Stillinger-Weber (force field) predicts that Cd7ZnTe8 [P3m1] has a shear modulus (VRH average) of 19.93 GPa, a Young's modulus (Voigt–Reuss–Hill average) of 51.98 GPa, a stiffness matrix element C11 of 73.92 GPa, a stiffness matrix element C12 of 32.17 GPa, a stiffness matrix element C13 of 28.04 GPa and a stiffness matrix element C33 of 73.75 GPa.